First-principles data

With DFT (r2SCAN), we obtain for an O atom (of a hydroxyl; neighbours In at 2.17 Å (which has 5 O), In at 2.29 Å (5 O), In at 2.38 Å (5 O); H at 0.972 Å; 0.97 Å from the defect) at an O vacancy holding two H (charge +2; as one H on metal and a hydroxyl; the missing O was bonded to 4 In; nearest metals In at 2.0 Å, In at 2.2 Å, In at 2.3 Å, In at 2.5 Å and Ga at 3.5 Å) in a-InGaZnO (In:Ga:Zn = 3:1:2) (remark: not checked against measurements; a learned potential made the glass; includes a lasting rearrangement of the glass; without the cell's charged background, about 0.2 eV higher per unit of positive charge; with the core hole its sign may differ) an initial-state chemical shift of the O 1s binding energy from its mean in the defect-free film of 1.55 eV and an O 1s binding energy shift in the initial-state approximation, relative to the same atom without the defect of 0.94 eV.

Calculations on an O atom (bonded to 2 Ga and 2 Zn; 2.91 Å from the defect) at an O vacancy holding two H (charge 0; as two H on metals; the missing O was bonded to 3 Ga; nearest metals Ga at 1.6 Å, Ga at 2.2 Å, Ga at 3.1 Å, Zn at 3.2 Å and Ga at 3.3 Å) in amorphous Ga-Zn mixed oxide with a molar Ga-to-Zn ratio of 2:1 with DFT (r2SCAN) (remark: not checked against measurements; a learned potential made the glass; with the core hole its sign may differ) yield an initial-state chemical shift of the O 1s binding energy from its mean in the defect-free film of 0.40 eV and an O 1s binding energy shift in the initial-state approximation, relative to the same atom without the defect of 0.54 eV.

Calculations on an O atom (bonded to 3 In; 3.93 Å from the defect) at an O vacancy holding two H (charge +2; as one H on metal and a hydroxyl; the missing O was bonded to 4 In; nearest metals In at 2.0 Å, In at 2.3 Å, In at 2.4 Å, In at 2.7 Å and In at 3.6 Å) in amorphous In-Ga-Zn oxide (In:Ga:Zn = 2:1:1) with DFT (r2SCAN) (remark: not checked against measurements; a learned potential made the glass; without the cell's charged background, about 0.2 eV higher per unit of positive charge; with the core hole its sign may differ) yield an initial-state chemical shift of the O 1s binding energy from its mean in the defect-free film of -0.10 eV and an O 1s binding energy shift in the initial-state approximation, relative to the same atom without the defect of 0.24 eV.

With DFT (r2SCAN), we obtain for an O atom (bonded to 1 In, 1 Ga and 1 Zn; 2.71 Å from the defect) at an O vacancy (charge 0; the missing O was bonded to 3 In and 1 Ga; nearest metals In at 1.7 Å, Ga at 1.8 Å, In at 2.4 Å, In at 2.6 Å and Zn at 3.3 Å) in low-density amorphous structure of InGaZnO₄ at 5.53 grams per cubic centimetre (remark: not checked against measurements; a learned potential made the glass; with the core hole its sign may differ) an initial-state chemical shift of the O 1s binding energy from its mean in the defect-free film of -0.20 eV and an O 1s binding energy shift in the initial-state approximation, relative to the same atom without the defect of 0.23 eV.